Simulation summary

With r2SCAN meta-GGA, we obtain for WRuNi2 (space group P4/mmm) a lattice constant a of 3.634 Å and a lattice constant c of 3.782 Å.
With r2SCAN meta-GGA, we obtain for a Zr-for-Al substitution (Zr_Al) in AlN (space group F-43m) (sublattice concentration 1/27) a lattice constant a of 4.394 Å, a mean distance from the doped site to its 4 nearest neighbours of 2.053 Å and a change in volume per atom of 1.688 %.
With GGA-PBEsol, we obtain for CdPbSnTe3 (space group P1) a lattice constant a of 4.433 Å, a lattice constant b of 8.795 Å and a lattice constant c of 9.878 Å.
With r²SCAN+D3(BJ), we obtain for a Ta-for-Zr substitution (Ta_Zr) in Pt2Se4Te2Zr (space group P3m1) (sublattice concentration 1/4) a lattice constant a of 3.798 Å, a lattice constant c of 17.08 Å, a mean distance from the doped site to its 6 nearest neighbours of 2.715 Å and a change in volume per atom of -0.468 %.